Q: What does r2SCAN+rVV10 give for TlBi [P63/mmc]?
A: The volume is 31 Å³/atom.

Q: What does r²SCAN give for CuAuSiTe3 [Cc]?
A: The volume is 28 Å³/atom.

Task: estimate the r2SCAN+rVV10 result for Pd3As2Se8 [P-3m1].
Answer: volume 27 Å³/atom

Q: What does r²SCAN give for AlZr6N8 [P3m1]?
A: The volume is 12 Å³/atom.

Q: What does r2SCANh give for Mg2Ga2(CN2)5 [C2/c]?
A: The volume is 11 Å³/atom.

Task: estimate the r²SCAN result for Cd4SeS3 [P-43m].
Answer: volume 26 Å³/atom

Q: What does r²SCAN give for Sc6Zr2N7 [Fm-3m]?
A: The volume is 12 Å³/atom.

Q: What does PBEsol give for Ba4Al2O7 [P63/mmc]?
A: The volume is 19 Å³/atom.

Task: estimate the HSE06 result for ZnThN2 [Pnma].
Answer: volume 14 Å³/atom

Q: What does r²SCAN give for Hf4Zr6Rh9AuPb2Bi8 [P-4]?
A: The volume is 22 Å³/atom.

Q: What does r²SCAN give for ScW2B6 [R-3m]?
A: The volume is 9 Å³/atom.

Task: estimate the r²SCAN result for MgAuAl [I4mm] (non-spin-polarized).
Answer: volume 17 Å³/atom

Q: What does r2SCAN+rVV10 give for Be3Al9C3N7 [R3m]?
A: The volume is 10 Å³/atom.

Task: estimate the r²SCAN result for CsCo2P2 [I4/mmm].
Answer: volume 20 Å³/atom

Task: estimate the revTPSS result for TaW4Ru [P4mm].
Answer: volume 16 Å³/atom

Task: estimate the r²SCAN result for CsIr5S8 [C2/m].
Answer: volume 19 Å³/atom

Task: estimate the r²SCAN result for Ca3Au7Sn2Ge2 [Imm2].
Answer: volume 21 Å³/atom

Q: What does r²SCAN give for NbGe2 [Pnma]?
A: The volume is 17 Å³/atom.

Task: estimate the r²SCAN result for Pb2HfGeO6 [R3m].
Answer: volume 13 Å³/atom

Task: estimate the r²SCAN result for BeGeS2Cl2 [I41/a].
Answer: volume 25 Å³/atom

Task: estimate the r2SCANh result for CaO2 [I4/mmm].
Answer: volume 12 Å³/atom

Task: estimate the r²SCAN result for MgInAlSnSb4 [I-4].
Answer: volume 33 Å³/atom

Task: estimate the r2SCAN+U result for Mg2VO4 [I41/amd].
Answer: volume 10 Å³/atom

Task: estimate the r²SCAN result for Zr3TiN4 [R-3m].
Answer: volume 11 Å³/atom